| compound | space group | method | result |
|---|---|---|---|
| ReGa4 | Im-3m | r²SCAN | interband imaginary permittivity ε″ at 3 eV 13; interband imaginary permittivity ε″ at 5 eV 25 |
| ScHf3Mo8 | R3m | r²SCAN | interband imaginary permittivity ε″ at 0.5 eV 43; interband imaginary permittivity ε″ at 0.75 eV 38; interband imaginary permittivity ε″ at 1 eV 46; interband imaginary permittivity ε″ at 1.25 eV 44; interband imaginary permittivity ε″ at 1.5 eV 45; interband imaginary permittivity ε″ at 2 eV 39 |
| TiNb2Ir3 | Cmmm | r²SCAN | interband imaginary permittivity ε″ at 0.5 eV 64; interband imaginary permittivity ε″ at 0.75 eV 49; interband imaginary permittivity ε″ at 1 eV 33; interband imaginary permittivity ε″ at 1.25 eV 13; interband imaginary permittivity ε″ at 1.5 eV 16; interband imaginary permittivity ε″ at 2 eV 27 |
| Cu8ZnAl2 | P-1 | r²SCAN | interband imaginary permittivity ε″ at 3 eV 12; interband imaginary permittivity ε″ at 5 eV 6.5 |
| AgPtSe4 | Imma | r2SCAN+rVV10 | interband imaginary permittivity ε″ at 3 eV 12; interband imaginary permittivity ε″ at 5 eV 5.3 |
| Zr4SnC2Bi | P-6m2 | r²SCAN | interband imaginary permittivity ε″ at 0.5 eV 43; interband imaginary permittivity ε″ at 0.75 eV 39; interband imaginary permittivity ε″ at 1 eV 32; interband imaginary permittivity ε″ at 1.25 eV 21; interband imaginary permittivity ε″ at 1.5 eV 17; interband imaginary permittivity ε″ at 2 eV 14 |
| Y4AlGe3 | Pmm2 | r²SCAN | interband imaginary permittivity ε″ at 3 eV 13; interband imaginary permittivity ε″ at 5 eV 9.5 |
| CuAl | Cm | r²SCAN | interband imaginary permittivity ε″ at 0.5 eV 59; interband imaginary permittivity ε″ at 0.75 eV 53; interband imaginary permittivity ε″ at 1 eV 41; interband imaginary permittivity ε″ at 1.25 eV 48; interband imaginary permittivity ε″ at 1.5 eV 50; interband imaginary permittivity ε″ at 2 eV 41 |
| Ca2LaAg2Al7 | R-3m | r²SCAN | interband imaginary permittivity ε″ at 0.5 eV 72; interband imaginary permittivity ε″ at 0.75 eV 40; interband imaginary permittivity ε″ at 1 eV 34; interband imaginary permittivity ε″ at 1.25 eV 31; interband imaginary permittivity ε″ at 1.5 eV 31; interband imaginary permittivity ε″ at 2 eV 21 |
| Pd8SbAs2 | C2/m | r²SCAN | interband imaginary permittivity ε″ at 0.5 eV 62; interband imaginary permittivity ε″ at 0.75 eV 46; interband imaginary permittivity ε″ at 1 eV 32; interband imaginary permittivity ε″ at 1.25 eV 24; interband imaginary permittivity ε″ at 1.5 eV 20; interband imaginary permittivity ε″ at 2 eV 16 |
| Rh4ZnAl3 | I4/mmm | r²SCAN | interband imaginary permittivity ε″ at 0.5 eV 15; interband imaginary permittivity ε″ at 0.75 eV 15; interband imaginary permittivity ε″ at 1 eV 19; interband imaginary permittivity ε″ at 1.25 eV 22; interband imaginary permittivity ε″ at 1.5 eV 21; interband imaginary permittivity ε″ at 2 eV 17 |
| Pd3Sn2As | Cmc2_1 | r²SCAN | interband imaginary permittivity ε″ at 0.5 eV 100; interband imaginary permittivity ε″ at 0.75 eV 57; interband imaginary permittivity ε″ at 1 eV 43; interband imaginary permittivity ε″ at 1.25 eV 33; interband imaginary permittivity ε″ at 1.5 eV 30; interband imaginary permittivity ε″ at 2 eV 21 |
| SrNi4Sn2 | I4/mcm | r²SCAN | interband imaginary permittivity ε″ at 3 eV 10; interband imaginary permittivity ε″ at 5 eV 7.6 |
| Mg2Pd8Ga | C2/m | r²SCAN | interband imaginary permittivity ε″ at 3 eV 10; interband imaginary permittivity ε″ at 5 eV 5.6 |
| Sr2CaPd2 | Immm | r²SCAN | interband imaginary permittivity ε″ at 0.5 eV 33; interband imaginary permittivity ε″ at 0.75 eV 31; interband imaginary permittivity ε″ at 1 eV 25; interband imaginary permittivity ε″ at 1.25 eV 19; interband imaginary permittivity ε″ at 1.5 eV 18; interband imaginary permittivity ε″ at 2 eV 8.3 |
| LaPd2Zn2 | C2/m | r²SCAN | interband imaginary permittivity ε″ at 3 eV 9.9; interband imaginary permittivity ε″ at 5 eV 5.9 |